Calculated properties

At the ωB97M-V//ωB97X-D3(BJ) level, gaseous FeCp(SiH3)(CO)2 (name: dicarbonyl(cyclopentadienyl)(silyl)iron) (remark: not checked against measurements; the double hybrid and the other functionals disagree) shows an adiabatic ionization energy (AIE) of 7.41 eV.
According to transition-state theory on CCSD(T)//PBE0-D3(BJ) with Lindemann falloff, the gas-phase reaction SiH2I2 → SiI2 + H2 (remark: the same calculation in ωB97M-V missed its lab check on main-group rates) has a log10 k(T, p) in s⁻¹ for T = 300 °C, p = 100 Pa, bath gas N2 of -10.8.
According to ωB97X-D3(BJ), gaseous Pd(allyl)H⁺ (doublet, rearranged, cation of: (allyl)hydridopalladium) has a Pd Hirshfeld charge of 0.78 e and an integrated spin density on the Pd atom (Hirshfeld partitioning) of 0.85.
According to r2SCAN+rVV10, a surface Al atom (bonded to 6 Ru and 3 Al, and to Cl of the adsorbate; level with the adsorbate-free surface's top heavy atom; one of 2 alike) beside reacted GaCl3 (split into ClGa (on Ru) and 2 × Cl (on Al and Ru)) on clean RuAl(110) slab (θ = 1.00 nm⁻²) (remark: other products may be lower) has a distance from Al to its nearest bonded Ru neighbour of 2.53 angstrom, a longest Al–Ru bond length of 2.68 angstrom, a shortest Al–Al bond of 2.89 angstrom, a length of the longest aluminum–aluminum bond of 3.00 angstrom and an Al(surface)-Cl(adsorbate) bond distance of 2.39 angstrom.
At the r2SCAN-D4//ωB97X-D3(BJ) level, the gas-phase dissociative ionization e⁻ + Rh(C5Me5)(cod) → Rh(cod) + C5Me5⁺ + 2 e⁻ (cod: 1,5-cyclooctadiene) (remark: not checked against measurements) shows a thermochemical threshold at 0 K of 10.42 eV.
At the harmonic transition-state theory on optB88-vdW//rev-vdW-DF2 level, the reaction MoO2Cl2* + H* → MoO2Cl* + HCl* on the Mo(110) surface (remark: the same calculation in rev-vdW-DF2 missed its lab check on barriers; probably too high; only an estimate, as no saddle converged) shows a log10(kf/s⁻¹) at 200 °C, per site at unit coverages of -11.3, a log10(kf/s⁻¹) at 300 °C, per site at unit coverages of -6.7, a log10(kf/s⁻¹) at 400 °C, per site at unit coverages of -3.5 and a base-10 logarithm of the per-site reverse rate constant in s⁻¹ at 300 °C and unit coverages of 9.7.
According to r2SCAN+rVV10, Sn(NMe2)4 adsorbed on α-cristobalite SiO2(101) with 4.9 single silanols per nm² (coverage 0.61 per nm², intact) (remark: this method missed its lab check) has an electronic adsorption energy ΔE_ads, exothermic negative of -1.36 eV.
According to r2SCAN, the (4,2) single Shockley-type stacking fault on (0001) in SiC (P6_3mc) (6H structure, Zhdanov numbers read going to the Si-terminated face, 10×10²⁰ conduction electrons per cubic centimetre) (remark: not checked against measurements) has a planar fault energy of -24.2 mJ/m².
According to PBEsol, C at the P position in cubic BP (q = -1) (remark: from a small supercell, whose images affect the defect strongly) has a C–B distance to the 4 nearest B neighbors of 1.71 angstrom and a harmonic carbon–boron stretch constant for the 4 closest boron atoms of 6.3 eV/Å².
At the HSE06 ΔSCF on r2SCAN+rVV10 geometries level, an Al atom (in C2H6Al; bonded to 2 C, and to Ge of the surface) of reacted AlMe3 (split into C2H6Al (on Ge) and CH3 (on Si)) on (100)-oriented Si0.5Ge0.5 in the 2×1 dimer reconstruction with one chemisorbed H at every dimer atom (θ = 0.82 nm⁻²) (remark: not checked against measurements; one random arrangement of the alloy; other products may be lower) shows a XPS chemical shift of Al 2p3/2 with respect to Al bound to 3 C in gaseous trimethylaluminium of -1.70 eV.
According to HSE06-D3(BJ)//r2SCAN+rVV10, the ligand transfer F* + HCOOH → HCOO* + HF, which hands HCOO to a top Al atom (originally bonded to 5 F) on 5-coordinate surface site on α-AlF3(01-12) (in-plane supercell area: 1.92 nm2) (remark: not checked against measurements) has an adsorption energy of the reactant in the initial state, negative when bound of -2.02 eV, an energy of reaction between the separated reactants and the separated products of -1.06 eV, a reaction energy from the separated reactants to the adsorbed products, before desorption of -1.86 eV and a reaction energy of the product desorption step of 0.81 eV.
At the HSE06 on r2SCAN+rVV10 geometries level, ZrO2 (polar orthorhombic Pca2₁) doped with Fe on 6.25% of the cation sublattice and charge-balanced by vacancies on 1.56% of O sites (relaxed lattice parameters and positions (zero stress), one Zr30Fe2O63 SQS, no configurational averaging) (remark: not checked against measurements) shows a computed bandgap (counting any defect levels) of 3.99 eV.
At the r2SCAN ΔSCF on HSE06 geometries level, a Si atom (bonded to 1 F at 1.58 Å and 3 O at 1.61 Å; bonded to the added F; 5.7 Å into the amorphous SiO2 from the interface) at a Si dangling bond (backed by three O) with added F (charge 0; 5.6 Å into the amorphous SiO2 from the interface) in a stack of nitrided SiO2 on Si(001) (remark: atoms' shifts narrowly missed their lab check; one small model of the interface; the frozen core made Si's shifts 12% too large in test molecules; includes this model's interface dipole) shows a ΔEB(Si 2p) referenced to the mean EB inside the Si without the defect of 4.59 eV.
At the rev-vdW-DF2 with HSE06 band edges level, Bi at the Hf position in HfSiO4 (I4_1/amd) (chemical potentials referenced to the elemental phases) (remark: not checked against measurements) shows a defect formation enthalpy with the Fermi energy at midgap of 7.84 eV and a defect charge state q (EF at midgap) of -1 e.
According to rev-vdW-DF2//r2SCAN+rVV10, AlCl3 adsorbed on fluorinated bixbyite In2O3(111), with 10.1 F per nm² (coverage 0.56 per nm², intact) (remark: not checked against measurements; one of several forms of this termination; counts from the monomer, though the vapour can be largely dimers; a bond of the surface opens) has an electronic adsorption energy ΔE_ads, exothermic negative of -2.45 eV.
At the r2SCAN level, amorphous indium zinc oxide (1:3 In:Zn) with one O replaced by N (O site originally coordinated by three Zn at 1.95, 1.98 and 2.01 Å and one In at 2.22 Å) (remark: a learned potential made the glass; not checked against measurements, and a related check on crystals missed; one site in one model; the holes would rather be in the valence band) shows a (-1/+1) thermodynamic transition level above the valence band edge of -0.01 eV.
At the LC-ωPBE-D3(BJ)/SMD//B3LYP-D4 level, the aqueous cleavage of the Ge-H bond of Ge(OH)3-H by HF (3 further explicit waters, etchant at 1 mol/L, associative path) (remark: this method missed its lab check; ωB97M-V's barriers for Ge and SiGe are far above those from measured etch rates) shows a ΔG‡ at 25 °C (maximum rise in G from the reactants or any prior minimum) of 127.2 kJ mol⁻¹ and a log₁₀(k_TST/s⁻¹) per bond (25 °C, [etchant] = 1 M) of -9.5.
According to harmonic transition-state theory on optB88-vdW//rev-vdW-DF2, the reaction Al(CH3CH(CH2)CH3)2* + TaF5* → Al(CH3CH(CH2)CH3)2F* + TaF4* on Al-terminated Al3Ta(110) (remark: the same calculation in rev-vdW-DF2 missed its lab check on barriers) has a log10(kf/s⁻¹) at 200 °C, per site at unit coverages of 12.3, a log10(kf/s⁻¹) at 300 °C, per site at unit coverages of 12.3, a log10(kf/s⁻¹) at 400 °C, per site at unit coverages of 12.3 and a base-10 logarithm of the per-site reverse rate constant in s⁻¹ at 300 °C and unit coverages of 5.6.
According to ωB97M-V//ωB97X-D3(BJ), the gas-phase dissociation Zn(dmae)2⁻ → Zn(dmae)⁻ (rearranged) + dmae (dmae: 2-dimethylaminoethoxo) (remark: not checked against measurements; the ion is at best metastable; a dipole-bound anion wouldn't show in this basis) has a dissociation energy D_0 of 2.49 eV.
At the LAK on r2SCAN geometries level, a Zn atom (neighbours O at 1.98, 2.03, 2.05, 2.12 and 2.27 Å; H at 1.72 Å; nearest metal Zn at 2.73 Å; 1.72 Å from the defect) at interstitial H (charge 0; as H on metal; nearest metals Zn at 1.7 Å, Ga at 1.9 Å, Ga at 2.7 Å, Zn at 2.9 Å and Ga at 2.9 Å) in amorphous Ga-Zn-O with Ga:Zn = 1:2 (remark: a learned potential made the glass; the structure isn't a minimum in HSE06; this form is never the stable one in HSE06) shows a s-orbital spin population in the atom's PAW sphere of -0.009 electrons, a p-orbital spin population in the atom's PAW sphere of -0.004 electrons and a d contribution to the atomic spin moment inside the PAW sphere of 0.076 electrons.
According to rev-vdW-DF2, the reaction TaI3* → TaI2* + I* on N-terminated ε-TaN(10-11) (remark: this method puts whole depositions too far uphill) has an energy change of the surface reaction, each species adsorbed on its own of -0.19 eV.
At the PBEsol + Boltzmann transport with a constant mean free path level, cementite-type Pd3P (geometry optimized at the r²SCAN level, axis convention c < a < b) (remark: the same calculation in r2SCAN missed its lab check) shows an initial slope dρ_H/dB of the ordinary Hall resistivity for B ∥ a at 295 K (negative if electron-like) of 0.676 ×10⁻¹⁰ m³/C, an ordinary RH (B ∥ b, B → 0, 295 K) of -1.93 ×10⁻¹⁰ m³/C, a RH (ordinary, B → 0, B ∥ c, T = 295 K, negative if electron-like) of -0.045 ×10⁻¹⁰ m³/C and an ordinary Hall coefficient R0 in the weak-field limit at 295 K, averaged over directions (negative for electron-like carriers) of -0.432 ×10⁻¹⁰ m³/C.
According to r2SCAN, Ta at the Sn position adjacent to Ga at the Sn position in tetragonal rutile SnO2 (q = 0) (remark: such values missed their lab check) has an initial-state EB(defective) − EB(pristine) for O 1s, averaged over 2 atoms 1.3 Å from the defect center of 0.14 eV, an initial-state EB(defective) − EB(pristine) for O 1s, averaged over 2 atoms 2.5 Å from the defect center of -0.20 eV, an initial-state EB(defective) − EB(pristine) for O 1s, averaged over 2 atoms 2.6 Å from the defect center of 0.25 eV, an initial-state EB(defective) − EB(pristine) for O 1s, averaged over 2 atoms 3.3 Å from the defect center of -0.35 eV, an initial-state EB(defective) − EB(pristine) for O 1s, averaged over 2 atoms 3.5 Å from the defect center of 0.08 eV and an initial-state EB(defective) − EB(pristine) for O 1s, averaged over 2 atoms 3.9 Å from the defect center of -0.04 eV.
At the r2SCAN level, the nonpolar orthorhombic Pbcn polymorph of HfO2 at an Pb cation fraction of 3.12% and a compensating O-vacancy site fraction of 1.56% (relaxed lattice parameters and positions (zero stress), one Hf31PbO63 SQS, no configurational averaging) (remark: not checked against measurements) shows a computed bandgap (counting any defect levels) of 3.90 eV.